DFT results

* Ta_2 cluster on α-Al2O3(0001) hydroxylated with 15.3 bridging OH per nm², most stable structure located, not reacted with the substrate: PBEsol (remark: the same calculation in r2SCAN+rVV10 missed its lab check; rests on an intact structure that is metastable against reacting with the surface; a cluster reacted with the surface in this method) cluster binding energy per atom vs. separated adatoms on the surface (positive = bound) 2.14 eV, detachment energy of one atom to an isolated adatom 4.28 eV, E/atom above the bulk metal 5.16 eV, E_b = (E_slab + n E_atom − E_cluster/slab)/n 3.78 eV